| Compound | Space group | Functional | Result |
|---|---|---|---|
| SrPdIrO<sub>6</sub> | P-31c | r2SCAN | hydrostatic pressure coefficient of the energy gap -1.5 meV/GPa; theoretical band gap volume deformation potential 0.14 eV; theoretical hydrostatic deformation potential of the lowest direct gap (dE/d ln V) -0.09 eV; logarithmic volume derivative of the magnetic moment 0.13; hydrostatic bulk modulus 95.2 GPa |
| Gd<sub>3</sub>ScO | Pm-3m | r2SCAN | modulus of rigidity 35.1 GPa; Young modulus 88.8 GPa; Poisson's ratio ν 0.27; density 7.42 g/cm³; hydrostatic bulk modulus 63.5 GPa; A^U 0.73 |
| La2MgNiBi | P4/mmm | r2SCAN+rVV10 | product of resistivity and electron mean free path along the least favourable axis 41.2 ×10⁻¹⁶ Ω m² |
| ordered LaGa<sub>1.5</sub>Al<sub>1.5</sub> | P-6m2 | r2SCAN | volume-normalized absorption cross section of a small nanosphere in water (400–700 nm) 13 μm²/μm³; volume-normalized absorption cross section of a small nanosphere in water (700–1350 nm) 3.4 μm²/μm³ |
| BaCuSnSb | Cmcm | r2SCAN+rVV10 | spectral reflectance R(λ) at 450 nm 49 %; spectral reflectance R(λ) at 550 nm 48 %; spectral reflectance R(λ) at 633 nm 53 %; spectral reflectance R(λ) at 650 nm 54 % |
| Ni4Pt5 | P1 | r2SCAN | smallest nickel–nickel separation d<sub>min</sub> 2.57 Å; Ni–Pt nearest-neighbor distance 2.57 Å |
| C<sub>7</sub>H<sub>9</sub>AgF<sub>4</sub>O<sub>4</sub>S<sub>2</sub> | P-1 | r2SCAN | band gap E<sub>g</sub> neglecting spin-orbit coupling (r2SCAN) 3.23 eV |
| Rb<sub>2</sub>Hg<sub>2</sub>PdBr<sub>8</sub> | C2/m | r2SCAN+rVV10 | avg. Bader charge (Rb) 0.85 e; avg. Bader charge (Hg) 0.72 e; avg. Bader charge (Pd) 0.45 e; avg. Bader charge (Br) -0.45 e |